barium aluminum tantalate (Fm-3m), under an applied pressure of 5 GPa by r²SCAN (remark: without LO-TO splitting) → highest phonon wavenumber at q = 0 (without LO–TO splitting) 813 1/cm
BaPb2Br5Cl (Cm) by r²SCAN → conduction-band effective mass 0.78 mₑ
MgCd<sub>3</sub>Se<sub>4</sub> (P-43m) by r²SCAN+D3(BJ)-ATM → static dielectric constant ε<sub>0</sub> 8.9
Sc<sub>2</sub>SnP (R-3m) by HSE06 → near-Fermi-level density of states (DOS, window half-width ≈ 0.2 eV) 0.289 states/eV per atom, avg. Fermi velocity v<sub>F</sub> 6.378 10⁵ m/s, G<sub>H</sub> 44.82 GPa, VRH Young's modulus 113.7 GPa, single-crystal elastic constant C11 137.6 GPa, single-crystal elastic constant C12 44.53 GPa